First-principles data

Au2PbSnS5 (#156) / rSCAN (remark: doubtful: it includes the strain energy of another functional's geometry) / heat of formation: -0.15 eV per atom
TiO2 (P42/nmc) / DFT (PBE) / heat of formation: -2.92 eV per atom [observed: TiO2 (phase not stated): formation enthalpy -944 kJ/mol (298 K)]
TiVN2 (#25) / DFT (PBEsol) / heat of formation: -1.47 eV per atom
Zr5SiSn3 (#193) / r2SCAN meta-GGA / heat of formation: -0.78 eV per atom
NbVMo2S8 (P-6m2) / DFT-LDA (remark: doubtful: it includes the strain energy of another functional's geometry) / heat of formation: -1.07 eV per atom
ordered Cd0.5Mg0.25Zn0.25Te (#39) / PET-OMat-S (machine-learned potential) / heat of formation: -0.56 eV per atom
ordered Cd2PbS1.5Se1.5 (#156) / DFT (PBE) (remark: doubtful: it includes the strain energy of another functional's geometry) / heat of formation: -0.55 eV per atom
CuCo3 (#123) / SCAN (remark: doubtful: it includes the strain energy of another functional's geometry) / heat of formation: 0.04 eV per atom
BiMn5Ni2O12 (#8) / PBE+U / heat of formation: -1.75 eV per atom
CsCl-type LiAu (#221) / PET-MAD-S 1.6 (machine-learned potential) / heat of formation: -0.54 eV per atom
IrPt2PdSi4 (Pm) / PET-OMAD-S (machine-learned potential) / heat of formation: -0.73 eV per atom
InGaPSb (Pm) / PET-OMat-S (machine-learned potential) / heat of formation: -0.16 eV per atom